DFT results

| Crystal | Case | Theory | Remark | Result |
|---|---|---|---|---|
| As vacancy near the interface of Al2O3 on cation-terminated In0.5Ga0.5As(001) | distance into In0.5Ga0.5As from interface 1 of 4.9 Å, interface 1 being the upper (001) face of In0.5Ga0.5As with cation termination, against Al2O3, neighbours 2 Ga + 2 In | r²SCAN | one site in one model; one charge is only metastable; not converged with the cell's size; the same calculation in HSE06 missed its lab check | transition level above valence band of In0.5Ga0.5As (+3/+2) -0.25 eV |
| near-interface interstitial H atom in the pseudomorphic In0.5Ga0.5As-on-InP(001) stack | 3.1 Å deep on the In0.5Ga0.5As side of interface 1, q = +1 bonds to 1 As, q = -1 bonds to 1 Ga | TASK | one site in one model; the same calculation in HSE06 missed its lab check | transition level above valence band of In0.5Ga0.5As (+1/-1) 0.67 eV |
| an As vacancy near the interface of pseudomorphic In0.5Al0.5As on In0.5Ga0.5As(001) | 2.2 Å into the In0.5Al0.5As from interface 1, at a site bonded to 2 Al + 2 In | HSE06 | one site in one model; one charge is only metastable; the defect moves or rebonds away from this site; not converged with the cell's size; this method missed its lab check | transition level above valence band of In0.5Ga0.5As (-1/-3) 1.19 eV; transition level below conduction band of In0.5Ga0.5As (-1/-3) -0.68 eV; transition level above valence band of In0.5Al0.5As (-1/-3) 1.41 eV; transition level below conduction band of In0.5Al0.5As (-1/-3) -0.08 eV |